one titanium atom on an unsupported, defect-free monolayer of 1T-ZrS₂ was studied in HSE06+rVV10 on r²SCAN+rVV10 geometries (remark: the same calculation in r2SCAN+rVV10 missed its lab check; may not be converged), where its E_sheet + E_free atom − E_sheet+atom at the most stable site equals 4.24 eV and its energy at the top of the pass-through barrier, relative to the atom far from the sheet equals -1.37 eV.

The Mg-S pair (Mg on Cu's site and S on Cu's site) in Cu (space group Fm-3m) (108-site supercell, 3.48 Å apart, on lattice sites 3.57 Å apart, sharing 4 host neighbours) was studied in PBEsol on rescaled r²SCAN geometries (remark: the same calculation in r2SCAN missed its lab check on indium's pairs in Cu and Ag), where its pair binding energy (positive when binding is favorable) equals -0.022 eV.

one Fe atom on a free-standing 1H-MoS₂ monolayer with a top-bottom S vacancy pair at the closest possible separation was studied in rev-vdW-DF2 on r²SCAN+rVV10 geometries (remark: the same calculation in r2SCAN+rVV10 missed its lab check), where its E_sheet + E_free atom − E_sheet+atom at the most stable site equals 3.60 eV, its energy at the top of the pass-through barrier, relative to the atom far from the sheet equals -1.49 eV, its energy relative to an adatom on the pristine sheet at its deepest site equals -1.31 eV and its energy difference between the penetration transition state and an adatom on the pristine sheet, positive if the transition state is higher equals 0.79 eV.

Within PBEsol on rescaled r²SCAN geometries, the substitutional-interstitial Ru-N pair (Ru on the Al site) in aluminum (space group Fm-3m) (separated by 3.45 Å, 2 host atoms adjacent to both, 4 Al around N, 108-site supercell) (remark: not checked against measurements; takes r2SCAN's k-mesh correction, which is too large for this functional; may not be converged with the k-mesh) is found to have a pair binding energy (positive when binding is favorable) of 0.019 eV.

Within HSE06+rVV10 on r²SCAN+rVV10 geometries, one Ru atom on free-standing graphene with a four-atom hole (one C and its three neighbours) whose 6 rim atoms each carry one H (remark: the same calculation in r2SCAN+rVV10 missed its lab check; a lower state that displaces an atom of the sheet isn't counted) is found to have an E_sheet + E_free atom − E_sheet+atom at the most stable site of 2.56 eV and an energy relative to an adatom on the pristine sheet at its deepest site of -1.20 eV.

isolated K atom on a suspended pristine GaS monolayer was studied in HSE06+rVV10 on r²SCAN+rVV10 geometries (remark: the same calculation in r2SCAN+rVV10 missed its lab check), where its E_sheet + E_free atom − E_sheet+atom at the most stable site equals 1.22 eV and its energy at the top of the pass-through barrier, relative to the atom far from the sheet equals 2.82 eV.

Within RPBE on r²SCAN+rVV10 geometries, one Re atom on a free-standing pristine MoS₂ monolayer with the trigonal prismatic 1H structure (remark: the same calculation in r2SCAN+rVV10 missed its lab check; a second code binds it more weakly; a lower state that displaces an atom of the sheet isn't counted) is found to have an E_sheet + E_free atom − E_sheet+atom at the most stable site of 1.79 eV.

single Sb atom on Se-deficient freestanding monolayer 1H-MoSe₂, one Se atom removed from the top surface was studied in HSE06+rVV10 on r²SCAN+rVV10 geometries (remark: the same calculation in r2SCAN+rVV10 missed its lab check), where its E_sheet + E_free atom − E_sheet+atom at the most stable site equals 3.99 eV, its energy at the top of the pass-through barrier, relative to the atom far from the sheet equals 2.53 eV, its energy relative to an adatom on the pristine sheet at its deepest site equals -3.64 eV and its energy difference between the penetration transition state and an adatom on the pristine sheet, positive if the transition state is higher equals 2.88 eV.

Li single atom on freestanding 1H-MoS₂ (monolayer) with a 21.8° tilt grain boundary of 5-7 dislocation cores and S-S bonds was studied in r²SCAN+rVV10 (remark: this method missed its lab check), where its E_sheet + E_free atom − E_sheet+atom at the most stable site equals 3.04 eV, its energy at the top of the pass-through barrier, relative to the atom far from the sheet equals -1.89 eV, its energy at the most stable site relative to bulk Li equals -1.42 eV, its transition-state energy for passing through the sheet, relative to bulk Li equals -0.27 eV, its energy relative to an adatom on the pristine sheet at its deepest site equals -1.14 eV and its energy difference between the penetration transition state and an adatom on the pristine sheet, positive if the transition state is higher equals 0.02 eV.

Within rev-vdW-DF2 on r²SCAN+rVV10 geometries, one Mn atom on a substrate-free GaS single layer with an isolated S vacancy in the uppermost S plane (remark: the same calculation in r2SCAN+rVV10 missed its lab check) is found to have an E_sheet + E_free atom − E_sheet+atom at the most stable site of 3.12 eV, an energy at the top of the pass-through barrier, relative to the atom far from the sheet of -0.52 eV, an energy relative to an adatom on the pristine sheet at its deepest site of -2.80 eV and an energy difference between the penetration transition state and an adatom on the pristine sheet, positive if the transition state is higher of -0.20 eV.

Within HSE06+rVV10 on r²SCAN+rVV10 geometries, an isolated Al atom on free-standing Stone-Wales-defected graphene (remark: the same calculation in r2SCAN+rVV10 missed its lab check) is found to have an E_sheet + E_free atom − E_sheet+atom at the most stable site of 1.81 eV, an energy at the top of the pass-through barrier, relative to the atom far from the sheet of 2.76 eV, an energy relative to an adatom on the pristine sheet at its deepest site of -0.67 eV and an energy difference between the penetration transition state and an adatom on the pristine sheet, positive if the transition state is higher of 3.90 eV.

Al single atom on a free-standing 1H-MoSe₂ monolayer with a single O-for-Se substitution in the top Se layer was studied in rev-vdW-DF2 on r²SCAN+rVV10 geometries (remark: the same calculation in r2SCAN+rVV10 missed its lab check), where its E_sheet + E_free atom − E_sheet+atom at the most stable site equals 2.20 eV, its energy at the top of the pass-through barrier, relative to the atom far from the sheet equals 0.89 eV, its energy relative to an adatom on the pristine sheet at its deepest site equals -0.94 eV and its energy difference between the penetration transition state and an adatom on the pristine sheet, positive if the transition state is higher equals 2.16 eV.